DFT results

Compound & Space group & Theory & Result \\
\hline
PdAg3 & I4/mmm & DFT (r2SCAN) & elastic constant C11 149 GPa; elastic constant C12 102 GPa; elastic constant C13 111 GPa; elastic constant C33 145 GPa; elastic constant C44 57.6 GPa; elastic constant C66 47.3 GPa \\
AgPtTeO6 & C2/c, #15 & DFT (r2SCAN) & elastic constant C46 -1.1 GPa \\
NiCu3 & P6_3/mmc, #194 & DFT (r2SCAN) & elastic constant C11 257 GPa; elastic constant C12 165 GPa; elastic constant C13 112 GPa; elastic constant C33 317 GPa; elastic constant C44 50.6 GPa \\
V3WMn2 & P4/mmm, #123 & DFT (r2SCAN) & elastic constant C11 272 GPa; elastic constant C12 40.6 GPa; elastic constant C13 57.9 GPa; elastic constant C33 298 GPa; elastic constant C44 94.7 GPa; elastic constant C66 97.3 GPa \\
CsH3P2O7·H2O & P-1, #2 & DFT (r2SCAN) & elastic constant C24 -2.3 GPa; elastic constant C25 -1.1 GPa; elastic constant C26 -2.5 GPa; elastic constant C34 4.2 GPa; elastic constant C35 -4.9 GPa; elastic constant C36 -1.7 GPa \\
La6Te3SeS2 & C2/m, #12 & r2SCAN+rVV10 & elastic constant C11 112 GPa; elastic constant C12 40.5 GPa; elastic constant C13 54.3 GPa; elastic constant C22 113 GPa; elastic constant C23 54.4 GPa; elastic constant C33 101 GPa \\
BaCr10S16 & P-1, #2 & DFT (r2SCAN) & elastic constant C44 36.0 GPa; elastic constant C55 37.2 GPa; elastic constant C66 42.5 GPa; elastic constant C14 -6.4 GPa; elastic constant C15 0.0 GPa; elastic constant C16 0.0 GPa \\
Sc3Ga4Al2 & C2/m & DFT (r2SCAN) & elastic constant C46 7.7 GPa \\
K3NpO4(OH)2 & Pccn, #56 & DFT (r2SCAN) & elastic constant C44 13.3 GPa; elastic constant C55 13.7 GPa; elastic constant C66 21.7 GPa \\
Cs2SrCdSb2 & Pmc2_1, #26 & r2SCAN+rVV10 & elastic constant C11 49.4 GPa; elastic constant C12 18.1 GPa; elastic constant C13 15.4 GPa; elastic constant C22 38.8 GPa; elastic constant C23 10.5 GPa; elastic constant C33 37.9 GPa \\
TiCoIrPt & Pmmm, #47 & DFT (r2SCAN) & elastic constant C44 200 GPa; elastic constant C55 161 GPa; elastic constant C66 153 GPa \\
Ti3WB4 & Pm, #6 & DFT (r2SCAN) & elastic constant C44 259 GPa; elastic constant C55 205 GPa; elastic constant C66 216 GPa; elastic constant C15 9.3 GPa; elastic constant C25 -2.8 GPa; elastic constant C35 9.5 GPa \\